r²SCAN with semicore states run on a-InGaZnO4 (low density, 5.53 g/cc), In atom (bonded to 4 O at 2.03 to 2.08 Å), non-defective cell, melt-quench realization 6 (remark: such values missed their lab check, which had only other elements; a learned potential made the glass) finished: quadrupole coupling C_Q of ¹¹⁵In = -199 MHz